SiGe (space group P4122), (001) surface, 4.2 Å film, hydrogen-capped / DFT (PBEsol) / ionization potential: 5.47 eV
(112̄0)-oriented BeCs₄P₂ surface (space group R3̄m, rhombohedral), thickness t = 12.0 Å / DFT (PBEsol) / ionization potential: 2.23 eV